Calculations on the recoil ejection of TiF from the surface of initially bare TiN(100) surface with N replaced by 3 F (5.6 per nm²) (kick away from the surface along its normal, on TiF as a whole, 1 Ti-N and 3 Ti-F anchoring bonds, Ti 0.74 Å below the topmost atom, 0.71 nm² cell, 0 K) with r²SCAN yield a pre-recoil average Bader net charge of the nitrogen atoms bonded to it of -1.67 e.